Computed values

cubic InCuPtNi (F-43m); r2SCAN; electronic density of states N(EF) with SO coupling: 0.54 per eV per atom
tetragonal Sn3GaIr4Sr2 (P-4m2); r2SCAN; electronic density of states N(EF) with SO coupling: 0.45 per eV per atom